{"compound": "Fe3Si (triiron silicide)", "space_group": "P4/mmm, no. 123", "system": "neutral V(Fe) center (next to 4 Fe and 4 Si), supercell size: 32 atoms", "method": "DFT (LDA)", "density of states within about 0.4 eV of the Fermi level [states/eV per atom]": 0.871, "spin polarisation near the Fermi level [%]": 11.80, "net spin moment of the cell [μB]": 27.68, "largest spin moment on one atom [μB]": 2.273}
{"compound": "Zr3VTe8", "space_group": "R-3m, no. 166", "system": "two-dimensional structure, 2 monolayers", "method": "DFT (r2SCAN)", "density of states within about 0.2 eV of the Fermi level [states/eV per atom]": 0.433}
{"compound": "Ca2Ir2GaSi", "space_group": "P4mm, no. 99", "method": "r²SCAN+SOC", "volume [Å³ per atom]": 20}
{"compound": "Zr5Ti4Ir4", "space_group": "I4/m, no. 87", "system": "(1 1 0)-oriented surface, 14.9 Å thick film", "method": "DFT (LDA)", "work function [eV]": 3.1}
{"compound": "Ba2Sr3In5Sn", "space_group": "P-6m2, no. 187", "system": "neutral V(Sr) center (5-fold site), supercell size: 33 atoms", "method": "DFT (PBEsol)", "density of states within about 0.4 eV of the Fermi level [states/eV per atom]": 0.530}
{"compound": "NbW2Ge2Si4", "space_group": "I4mm", "system": "(110) surface, 4.6 Å film", "method": "BLYP", "work function [eV]": 4.0}
{"compound": "NiCo2Si2", "space_group": "Pmma, no. 51", "method": "DFT (r2SCAN)", "density of states within about 0.4 eV of the Fermi level [states/eV per atom]": 0.552}
{"compound": "TiV6Mn2", "space_group": "C2/m", "system": "(100) surface, 8.8 Å film", "method": "DFT (r2SCAN)", "work function [eV]": 4.1}
{"compound": "WRu3CoSi5", "space_group": "P4mm, no. 99", "system": "(1 1 0)-oriented surface, 6.2 Å thick film", "method": "DFT (PBEsol)", "surface energy [J/m²]": 1.7}
{"compound": "Ba3Sc2O7", "space_group": "I4/mmm", "system": "neutral O vacancy (site 3 of 3), 24-atom cell, from the pure elements", "method": "MACE-MPA-0 (machine-learned potential)", "formation energy [eV]": -0.2}
{"compound": "HgZn2Se2Te", "space_group": "P3m1", "method": "BLYP+D3", "remark": "doubtful: the gap is so narrow that the bands may be crossed or inverted", "calculated band gap [eV]": 0.1}
{"compound": "Cs2AgAuTe2", "space_group": "P-6m2, no. 187", "system": "(11-20)-oriented surface, 9.5 Å thick film", "method": "HSE12", "calculated band gap [eV]": 2.8}